We ran r2SCAN+rVV10 on one NO molecule in amorphous SiBCN with 8% H (modelled as Si28B24N54C8H10) (at one cell's lowest site, centred 2.7 Å from the nearest atom of the undisturbed glass, closest contact O to H 2.48 Å) (remark: not checked against measurements; the glass is a bond-switching model; the search can miss sites where the gas takes an electron or reacts; for the intact gas, which may also react with the glass) and found that its solution energy (relative to the free gas, negative if bound) is -0.48 eV and its solution-energy zero-point correction ΔE_ZPE is 0.03 eV. We ran PBEsol on rescaled r2SCAN geometries on an additional S atom in a-MoN (single supercell, highest transition state along the optimal percolating route, d(N) = 1.91 Å, d(Mo) = 2.31, 2.33, 2.33, 2.61, 2.90 Å, no ZPE) (remark: not checked against measurements; a most stable site has a host atom moved to another place, and a lower one may have been missed; for H in metallic glasses such barriers are mostly above the measured ones; a learned potential made the glass) and found that its Ea,diff is 3.56 eV. When the aqueous cleavage of the Si-O bond of SiF3-OSi(OH)3 (a cluster model of SiO2) by HF2⁻ (6 further explicit waters, etchant at 1 mol/L, associative path) is calculated with r2SCAN-D4/SMD//B3LYP-D4 (remark: this method missed its lab check; in ωB97M-V/SMD it lies below a neighboring minimum, so is no barrier from that side), the free energy of the third activated complex (H transfer) relative to the sum of the individual reactant free energies at 25 °C is -48.1 kJ/mol. We ran r2SCAN+rVV10 on the band of the C-H stretch of CH2 bonded to two C (the lower in wavenumber of 2 such; one mode per cell) at the reacting site after the step Ru(chd)(CO)3 → Ru(chd)(CO)2* + CO (chd = 1,3-cyclohexadiene) on hydroxylated α-Al2O3(0001), with 15.3 bridging OH per nm² (1.4 nm² cell) (remark: such values missed their lab check in r2SCAN+rVV10; the product may have lower forms) and found that its harmonic normal-mode frequency is 2984 cm-1, its anharmonic wavenumber estimated from a Morse potential is 2849 cm-1 and its harmonic wavenumber after deuteration (H → D) is 2174 cm-1. When a Zn atom (bonded to 4 O; 2.15 Å from the defect) at an O vacancy (charge +2; the missing O was bonded to 2 In and 2 Zn; nearest metals Zn at 2.1 Å, In at 2.2 Å, In at 2.4 Å, Zn at 3.1 Å and In at 3.8 Å) in amorphous InGaZnO_x (In/Ga/Zn molar ratio 3/1/1) is calculated with LAK on r2SCAN geometries (remark: such values missed their lab check; a learned potential made the glass), the ⁶⁷Zn quadrupolar coupling constant C_Q is 27.1 MHz. We ran DFT-r2SCAN on Bi grain-boundary diffusion in fcc Cu along the Σ5 (210)[001] symmetric tilt boundary (remark: this method missed its lab check) and found that its segregation energy referenced to the solute's lowest-energy site in bulk Cu (negative values favor segregation) is -1.81 eV. We ran r2SCAN ΔSCF on r2SCAN+rVV10 geometries on a surface O atom (bonded to 2 La, and to W of the adsorbate; 0.2 Å above the adsorbate-free surface's top heavy atom) beside the adsorbed product of the step O-H* + WF6 → O-WF5* + HF on hydroxylated hexagonal La2O3(0001), with 10.0 OH per nm² (coverage 0.83 per nm²) (remark: its lab check passed, but had no case like this; one of several forms of this termination; the surface is metastable, as it has a lower form; the substrate's O line converged slowly; the product may have lower forms) and found that its initial-state term of ΔEB(O 1s) relative to the substrate line is 1.40 eV. When near-interfacial V_O defect with one H atom added, a-HfO2 on a-In2O3 (in the amorphous HfO2, 2.0 Å away from interface 1) is calculated with DFT-HSE06 (remark: one site in one model; includes a wider rearrangement of the stack; a lower structure may be missing; the passivant doesn't stay bonded at the defect; binding against interstitial H probably comes from the glass's unlike sites, not an attraction; not checked against measurements), the binding energy versus interstitial H 5.4 Å into amorphous HfO2, positive if bound, EF at the center of the a-In2O3 band gap is 0.31 eV.